r2SCAN gives Ge₂PbSn [Pmc2₁, #26] (under biaxial strain of -0.8% in the (001) plane) a longest Sn–neighbour distance in the first coordination sphere of 2.667 angstrom and an out-of-plane strain ε⊥ for the (001) orientation of 0.322 %.

r2SCAN gives CdSnTe₄Zn₂ [C2/m, #12] (under biaxial strain of +2% in the (010) plane) a longest Sn–neighbour distance in the first coordination sphere of 3.121 angstrom and an out-of-plane strain ε⊥ for the (010) orientation of -1.604 %.

r2SCAN predicts that AlNaSe₃SnTe [P1, #1] (at 2 GPa) has a longest Sn–neighbour distance in the first coordination sphere of 2.721 angstrom and a volumetric change of -8.422 %.

r2SCAN gives HgPb₂Se₆Sn₃ [C2/m, #12] (under uniaxial strain of -1% in the [010] direction) a longest Sn–neighbour distance in the first coordination sphere of 3.482 angstrom and a mean transverse strain ε_trans of 0.289 %.

r2SCAN gives CSi₄Sn [Imm2, #44] (at 4 GPa) a longest Sn–neighbour distance in the first coordination sphere of 2.234 angstrom and a volumetric change of -3.591 %.

HSE06 gives orthorhombic O₄SnW (under biaxial strain of +0.75% in the (100) plane) a longest Sn–neighbour distance in the first coordination sphere of 2.382 angstrom and an out-of-plane strain ε⊥ for the (100) orientation of -0.389 %.

r²SCAN+D3(BJ) predicts that SnPtS3Se [Cm] (+2% uniaxial strain along [001]) has a longest Sn–neighbour distance in the first coordination sphere of 2.668 angstrom and a mean transverse strain ε_trans of -0.718 %.

r2SCAN predicts that foordite (Nb₂O₆Sn) (under biaxial strain of -4.5% in the (001) plane) has a longest Sn–neighbour distance in the first coordination sphere of 2.398 angstrom and an out-of-plane strain ε⊥ for the (001) orientation of 3.958 %.

r²SCAN+rVV10 predicts that SnTe [Pnma] has a longest Sn–neighbour distance in the first coordination sphere of 2.983 angstrom.

r2SCAN predicts that Co₆Sn₃TiV₂ [Immm, #71] (at 4 GPa) has a longest Sn–neighbour distance in the first coordination sphere of 2.596 angstrom and a volumetric change of -2.050 %.

r2SCAN predicts that ordered Si₀.₅Ge₀.₂₅Sn₀.₂₅ [Fmm2, #42] (at 3 GPa) has a longest Sn–neighbour distance in the first coordination sphere of 2.592 angstrom and a volumetric change of -4.022 %.

r2SCAN gives eta-AuSn₄ [Ccce, #68] (under biaxial strain of +1.6% in the (010) plane) a longest Sn–neighbour distance in the first coordination sphere of 3.073 angstrom and an out-of-plane strain ε⊥ for the (010) orientation of -2.075 %.

r²SCAN+rVV10 gives SnTiO3 [P21/m] (-2.4% biaxial strain in the (010) plane) a longest Sn–neighbour distance in the first coordination sphere of 2.258 angstrom and an out-of-plane strain ε⊥ for the (010) orientation of 1.189 %.

r2SCAN gives Sn3Si6C [Imm2] (at 4 GPa) a longest Sn–neighbour distance in the first coordination sphere of 2.532 angstrom and a volumetric change of -4.352 %.

rVV10 predicts that Sn2ZrF8 [C2/m] (-2.4% biaxial strain in the (001) plane) has a longest Sn–neighbour distance in the first coordination sphere of 2.425 angstrom and an out-of-plane strain ε⊥ for the (001) orientation of 3.711 %.

HSE06 predicts that Cu₄S₆SiSn [Cm, #8] (under biaxial strain of -1.2% in the (001) plane) has a longest Sn–neighbour distance in the first coordination sphere of 2.512 angstrom and an out-of-plane strain ε⊥ for the (001) orientation of 0.746 %.

r²SCAN+rVV10 gives OSn [Pca2₁, #29] (at 6 GPa) a longest Sn–neighbour distance in the first coordination sphere of 2.309 angstrom and a volumetric change of -18.54 %.

r2SCAN predicts that AsCd₂Sb₃Sn₂ [C2, #5] (under uniaxial strain of -1.5% in the [100] direction) has a longest Sn–neighbour distance in the first coordination sphere of 2.837 angstrom and a mean transverse strain ε_trans of 0.480 %.

r2SCAN predicts that ordered Sn₀.₂₅Si₀.₇₅ [Pmmn, #59] (under uniaxial strain of -4.5% in the [010] direction) has a longest Sn–neighbour distance in the first coordination sphere of 2.570 angstrom and a mean transverse strain ε_trans of 0.957 %.

r2SCAN predicts that In₈PbSn [C2/m, #12] (under biaxial strain of -1.6% in the (010) plane) has a longest Sn–neighbour distance in the first coordination sphere of 3.761 angstrom.

r2SCAN predicts that PbSSeSn [Pmm2, #25] (under biaxial strain of +2% in the (100) plane) has a longest Sn–neighbour distance in the first coordination sphere of 3.386 angstrom and an out-of-plane strain ε⊥ for the (100) orientation of -1.333 %.

r²SCAN+rVV10 predicts that Br₂Sn [C2/m, #12] (at 6 GPa) has a longest Sn–neighbour distance in the first coordination sphere of 2.934 angstrom and a volumetric change of -15.35 %.

r2SCAN gives Cu₁₀InSn [C2/m, #12] (under biaxial strain of -2.4% in the (010) plane) a longest Sn–neighbour distance in the first coordination sphere of 2.738 angstrom and an out-of-plane strain ε⊥ for the (010) orientation of 2.976 %.

HSE06 predicts that C₄GePb₂Si₂Sn [P1, #1] (under uniaxial strain of -1% in the [001] direction) has a longest Sn–neighbour distance in the first coordination sphere of 2.262 angstrom and a mean transverse strain ε_trans of 0.214 %.

r2SCAN predicts that O₃Sn₂ [P2₁/c, #14] (under biaxial strain of -0.75% in the (001) plane) has a longest Sn–neighbour distance in the first coordination sphere of 2.225 angstrom and an out-of-plane strain ε⊥ for the (001) orientation of 0.576 %.

r²SCAN+D3(BJ) predicts that SnGe5P6 [Cm] (at 6 GPa) has a longest Sn–neighbour distance in the first coordination sphere of 2.564 angstrom and a volumetric change of -10.62 %.

r2SCAN gives CSi₆Sn [Pm, #6] (under biaxial strain of -1.5% in the (100) plane) a longest Sn–neighbour distance in the first coordination sphere of 2.583 angstrom and an out-of-plane strain ε⊥ for the (100) orientation of 0.461 %.

r2SCAN gives ordered Si₀.₅Ge₀.₁₂₅Sn₀.₃₇₅ [P2, #3] (under uniaxial strain of -1.2% in the [001] direction) a longest Sn–neighbour distance in the first coordination sphere of 2.725 angstrom and a mean transverse strain ε_trans of 0.350 %.

r2SCAN gives ordered PbGe₀.₅Sn₀.₅ [Pmm2, #25] (at 1.5 GPa) a longest Sn–neighbour distance in the first coordination sphere of 2.856 angstrom and a volumetric change of -3.549 %.

r2SCAN gives SnPb3C2Ge2 [Pmm2] (-0.8% biaxial strain in the (001) plane) a longest Sn–neighbour distance in the first coordination sphere of 2.266 angstrom and an out-of-plane strain ε⊥ for the (001) orientation of 0.826 %.

r2SCAN gives Sc₆SiSn₂Te₃ [C2/m, #12] (at 2 GPa) a longest Sn–neighbour distance in the first coordination sphere of 2.864 angstrom and a volumetric change of -2.886 %.

HSE06 predicts that Ge₄SiSn [Imm2, #44] has a longest Sn–neighbour distance in the first coordination sphere of 2.602 angstrom.